Calculated properties

Cr(110) on ZnAl2O4(001) (spinel structure) was studied in r2SCAN+rVV10, where its spacing equals 1.52 Å.

Within r2SCAN+rVV10, a film of Al(001) on Al2O3(0001) (corundum type) is found to have a spacing of 2.10 Å.